Simulation summary

| Crystal | Symmetry | System | Method | Remark | Result |
|---|---|---|---|---|---|
| In3NAs2 | P3m1 | +3% uniaxial strain along [0001], other dimensions held | PBEsol | - | mean nearest-neighbour (NN) spacing 2.418 Å; smallest first-neighbour distance of arsenic 2.582 Å; longest As–X distance (X = first-shell neighbor) 2.711 Å |
| ZrWN | Imma | at the lattice parameters of TiWN | r²SCAN | - | mean nearest-neighbour (NN) spacing 2.114 Å; mean bond length between the Zr site and its 3 nearest neighbours 2.128 Å |
| CuAu-ordered Ga0.5Al0.5N | P-4m2 | shear strain of +1.12% between the [100] and [001] directions | r²SCAN | - | mean nearest-neighbour (NN) spacing 1.903 Å; smallest first-neighbour distance of gallium 1.947 Å; longest Ga–X distance (X = first-shell neighbor) 1.956 Å |
| MgCdSe2 | P-4m2 | on the lattice of MgCdS2 | r²SCAN | - | mean nearest-neighbour (NN) spacing 2.473 Å; mean bond length between the Se site and its 4 nearest neighbours 2.497 Å |
| Ga2CS | P-4m2 | - | r²SCAN | doubtful: two programs disagree under PBEsol | mean nearest-neighbour (NN) spacing 2.097 Å; unit-cell edge length a 3.493 Å; cell parameter along the c axis 5.180 Å; mean bond length between the Ga site and its 2 nearest neighbours 2.005 Å |
| CoMo3 | Immm | +1% strain along [001], no Poisson relaxation | r²SCAN | - | mean nearest-neighbour (NN) spacing 2.658 Å; smallest first-neighbour distance of cobalt 2.678 Å; longest Co–X distance (X = first-shell neighbor) 3.140 Å |
| SeO2 | P42/mbc | +1.5% shear strain between [110] and [001] | r2SCAN+D3(BJ) | - | mean nearest-neighbour (NN) spacing 1.687 Å; smallest first-neighbour distance of selenium 1.629 Å; longest Se–X distance (X = first-shell neighbor) 1.806 Å |
| CsCl-type cobalt monosilicide | Pm-3m | shear strain of +6.75% between the [001] and [110] directions | r²SCAN | - | mean nearest-neighbour (NN) spacing 2.317 Å; smallest first-neighbour distance of cobalt 2.317 Å; longest Co–X distance (X = first-shell neighbor) 2.469 Å |
| Ag2ZnSiS2Se2 | Fmm2 | at the lattice parameters of Ag2CdSiS2Se2 | HSE06 | - | mean nearest-neighbour (NN) spacing 2.353 Å; mean bond length between the Zn site and its 4 nearest neighbours 2.532 Å |
| ordered GaAs0.5Sb0.5 | P-4m2 | ε_biax = +2.25% in the (001) plane, all other strains zero | r²SCAN | - | mean nearest-neighbour (NN) spacing 2.581 Å; smallest first-neighbour distance of gallium 2.535 Å; longest Ga–X distance (X = first-shell neighbor) 2.655 Å |
| InGaP2 | R3m | on the lattice of InGaAs2 | r²SCAN | - | mean nearest-neighbour (NN) spacing 2.506 Å; mean bond length between the P site and its 4 nearest neighbours 2.554 Å |
| Pb3MgSe2Te2 | R3m | ε_biax = +2% in the (10-10) plane, all other strains zero | r²SCAN | - | mean nearest-neighbour (NN) spacing 3.024 Å; smallest first-neighbour distance of selenium 2.788 Å; longest Se–X distance (X = first-shell neighbor) 3.303 Å |
| Cu2SiS2Se | Imm2 | at the lattice parameters of Cu2GeS2Se | r²SCAN | - | mean nearest-neighbour (NN) spacing 2.230 Å; mean bond length between the Si site and its 4 nearest neighbours 2.269 Å |
| ZnGeO3 (zinc metagermanate) | R32 | at the lattice parameters of ZnSnO3 | r²SCAN | - | mean nearest-neighbour (NN) spacing 1.963 Å; mean bond length between the Ge site and its 6 nearest neighbours 1.990 Å |
| MgNi2Ga | P4/mmm | on the lattice of MgPt2Ga | PBEsol | - | mean nearest-neighbour (NN) spacing 2.713 Å; mean bond length between the Ni site and its 12 nearest neighbours 2.761 Å |
| HfRhPdSn | F-43m | at the lattice parameters of HfRhNiSn | PBEsol | - | mean nearest-neighbour (NN) spacing 2.741 Å; mean bond length between the Pd site and its 8 nearest neighbours 2.741 Å |